Computed values

r²SCAN+rVV10 predicts that ScRhCl₆ (scandium rhodium chloride) [#5] has a Vzz(Sc) of 0.65 ×10²¹ V/m², a Sc quadrupolar asymmetry parameter ηQ of 0.30, a Sc quadrupolar coupling magnitude of 3.46 MHz, a highest nuclear quadrupole resonance frequency of scandium of 0.735 MHz, a Vzz(Rh) of -0.54 ×10²¹ V/m² and a Rh quadrupolar asymmetry parameter ηQ of 0.39.

r²SCAN predicts that Hf₄SiN₂ [#63] has a Vzz(Si) of -2.14 ×10²¹ V/m², a Si quadrupolar asymmetry parameter ηQ of 0.90, a Vzz(N) of -1.80 ×10²¹ V/m², a N quadrupolar asymmetry parameter ηQ of 0.75, a N quadrupolar coupling magnitude of 0.888 MHz and a highest nuclear quadrupole resonance frequency of nitrogen of 0.833 MHz.

r²SCAN predicts that Gd₃NbO₇ (gadolinium niobium oxide) [#63] has a Vzz(Nb) of -5.39 ×10²¹ V/m², a Nb quadrupolar asymmetry parameter ηQ of 0.78, a Nb quadrupolar coupling magnitude of 41.7 MHz and a highest nuclear quadrupole resonance frequency of niobium of 6.60 MHz.

r²SCAN+rVV10 gives silicon monotelluride (SiTe) [#36] a Vzz(Si) of -3.07 ×10²¹ V/m², a Si quadrupolar asymmetry parameter ηQ of 0.62, a Vzz(Te) of -58.3 ×10²¹ V/m² and a Te quadrupolar asymmetry parameter ηQ of 0.39.